At the RPBE//r2SCAN+rVV10 level, the reaction AlI2* + F* → Al vacancy + AlFI2(g) at a top Al atom (originally bonded to 3 O and 3 F) on fluorinated α-Al2O3(0001), with 15.3 F per nm² (1.37 nm² cell) (remark: not checked against measurements) shows a desorption energy of the volatile etch product of -0.01 eV.

At the PBE0-D3(BJ)//ωB97X-D3(BJ) level, the gas-phase dissociation Ti(C5Me5)(OMe) → Ti(C5Me5) + OCH3 (remark: not checked against measurements; a ground state's spin is unsure) shows a 0 K bond dissociation energy of 4.82 eV.